Simulation summary

GeSi2N4 in Pm by r2SCAN -> heat of formation -0.88 eV atom⁻¹
KGaO2 in Pbca, (001) surface by r2SCAN -> surface energy σ 1.00 J/m2